| formula | case | functional | remark | result |
|---|---|---|---|---|
| gas-phase dissociation Mo(MeCp)(CO)2(NO) → Mo(CO)2(NO) + MeCp | - | ωB97M-V//ωB97X-D3(BJ) | not checked against measurements; the double hybrid and the other functionals disagree | 0 K bond dissociation energy 5.09 eV |
| HfO₂ (amorphous) | reaction Hf-O + H2 → Hf-H + H-O of one molecule with one Hf-O bond, for a single typical 2.17 Å bond, target Hf 7-fold coordinated by O, leaving O 4-fold by Hf at 101°, 106° and 130° to the bond | r2SCAN+rVV10 | a learned potential made the glass | theoretical Eg(Γ) before the molecule arrives 4.43 eV; theoretical reactant-state energy gap of the cell at the Gamma point (molecule alongside) 4.44 eV |
| product-side complex along the gas-phase abstraction path from MoO₂Br₂ + CH₃ to MoO₂Br + CH₃Br | spin-1/2 state | r2SCAN-D4//ωB97X-D3(BJ) | not checked against measurements | ΔH(298 K) relative to separated reactants 22.2 kJ/mol |
| an O vacancy near the interface of monoclinic HfO2(001) on amorphous SiO2 | 2.2 Å into the amorphous SiO2 from interface 1, total charge 0, reaction: among the atoms of Si-Si + a free H atom, a step that breaks Si-Si and Si-O and forms Si-H | r2SCAN+rVV10 | one path at one site in one model; a more direct path may be much lower; not checked against measurements | energy of the transition state relative to the neutral site alone and a free H atom -0.10 eV |
| the gas-phase dissociative electron attachment e⁻ + n-C4H10 → CH3CHCH2CH3⁻ + H | parent molecule: butane | PBE0-D3(BJ)//ωB97X-D3(BJ) | not checked against measurements | thermochemical onset at 0 K 4.27 eV |
| amorphous MoO3 with 4.1 OH per nm² (a model of molybdenum's native oxide) | reaction O-H* + Hf(MeCp)2Me(OMe) → O-Hf(MeCp)2(OMe)* + CH4 (Hf(MeCp)2Me(OMe) = methoxo(methyl)bis(methylcyclopentadienyl)hafnium), 1.46 nm² cell, gas at 10 Pa | transition-state theory on HSE06-D3(BJ)//r2SCAN+rVV10 | r2SCAN+rVV10 missed its lab check on sticking probabilities; a lower, reacted state exists; an electron probably moves on adsorption; an upper limit; from a constrained structure, not a true saddle; one patch of a glass that a learned potential made; with estimated vibrations | log10 of the site-normalized net reaction rate in s⁻¹ at 150 °C, with competing channels neglected -5.7; log10 of the site-normalized net reaction rate in s⁻¹ at 250 °C, with competing channels neglected -5.5; log10 of the site-normalized net reaction rate in s⁻¹ at 350 °C, with competing channels neglected -5.2; log10 of the site-normalized net reaction rate in s⁻¹ at 450 °C, with competing channels neglected -5.1 |
| the reaction SiCl2CH3* → SiClCH3* + Cl* on Si-terminated ZrSi2(021) (axes c < a < b) | - | harmonic transition-state theory on r2SCAN+rVV10//rev-vdW-DF2 | the same calculation in rev-vdW-DF2 missed its lab check on barriers; the barrier may be too low, as DFT didn't follow the whole path | decadic logarithm of the forward rate coefficient in s⁻¹ at 200 °C 6.5; decadic logarithm of the forward rate coefficient in s⁻¹ at 300 °C 7.6; decadic logarithm of the forward rate coefficient in s⁻¹ at 400 °C 8.3; log10 kb (s⁻¹ per site, unit coverages) at 300 °C 2.2 |
| rock salt Al0.67Sc0.33N with Be on 12.5% of the cation sites and compensating vacancies on 4.17% of the N sites | stress-free, one quasi-random Al26Sc16Be6N46 cell | r2SCAN+rVV10 | this method missed its lab check | energy relative to the wurtzite phase 81.8 meV per formula unit |